First-principles data

We ran r2SCAN meta-GGA on neutral Si_In in Nb₄InSiC₂ (P6̄m2, No. 187) (simulation box of 32 atoms) and found that its mean outward shift of the defect site's first shell of neighbours is -0.040 Å and its largest shift of a host atom is 0.082 Å.
When Sb_Sn in CuSn₂ (Fm3̄m, No. 225) (1 out of 16) is calculated with r2SCAN meta-GGA (remark: doubtful: it includes the strain energy of another functional's geometry), the substitution energy is 0.04 eV.
We ran HSE06 hybrid DFT on the (100) surface of Ba2TiSe4 (I4/mmm) (12.3 Å film) (remark: doubtful: the cell's symmetry or starting geometry may have kept it from a lower structure) and found that its calculated band gap is 0.47 eV.
We ran HSE06 hybrid DFT on Ti₈Co₅Ir₃ (I4/mmm, No. 139) and found that its density of states within about 0.4 eV of the Fermi level is 0.401 states/eV per atom, its spin polarisation near the Fermi level is 66.84 % and its largest spin moment on one atom is 1.836 μB.
We ran optB88-vdW on Sr₂Rh₃Zn (R3̄m, No. 166) and found that its density of states within about 0.4 eV of the Fermi level is 0.914 states/eV per atom.
We ran HISS on neutral V_Se (3-fold site) in a sheet of ScSe₂ (simulation box of 36 atoms) and found that its electron affinity is 3.97 eV.
We ran r²SCAN+D3(BJ) on RhAl₃(112̄0) (P6₃/mmc, No. 194) (film thickness 6.4 Å) and found that its surface energy is 1.66 J/m².
When the (110) surface of AuAg8 (I4/mmm) (18.2 Å film) is calculated with r2SCAN meta-GGA, the density of states within about 0.2 eV of the Fermi level is 0.248 states/eV per atom.
When Sb substituting for Te in Mg2CdHgTe4 (I-4) (1 in 16) is calculated with r²SCAN+D3(BJ) (remark: doubtful: it includes the strain energy of another functional's geometry), the substitution energy is 1.93 eV.
When Ni₂CuAl₃ (P4/mmm, No. 123) is calculated with PBEsol+DMFT, the largest lasting moment of a d shell in the paramagnet is 0.021 μB and the largest instantaneous moment of a d shell is 0.923 μB.
When F_O in PNO (Cc, No. 9) (1 out of 12) is calculated with r²SCAN+D3(BJ), the net spin moment of the cell is 1 μB and the largest spin moment on one atom is 0.161 μB.
When TiNbSi₄ (C2/m, No. 12) is calculated with r2SCAN meta-GGA, the lattice constant a is 13.82 Å, the lattice constant b is 3.529 Å, the lattice constant c is 7.171 Å, the density is 4.807 g/cm³, the mean distance to the nearest neighbour is 2.492 Å and the β of the conventional cell is 90.07 °.
We ran optB88-vdW on Fe₄Pd₅(110) (I4/mmm, No. 139) (film thickness 11.3 Å) and found that its calculated band gap is 0.00 eV.
We ran optB86b-vdW on neutral V_Sr in SrCo₃B₂ (P6/mmm, No. 191) (simulation box of 36 atoms) and found that its density of states within about 0.4 eV of the Fermi level is 0.611 states/eV per atom.
When a (100) film of MnAl (about 8 Å thick (on the ordered crystal's own axes)) is calculated with r2SCAN meta-GGA, the calculated band gap is 0.00 eV.
When the (100) surface of ScAgSe2 (P212121) (6.0 Å film) is calculated with HSE06 hybrid DFT, the calculated smallest direct gap is 2.095 eV.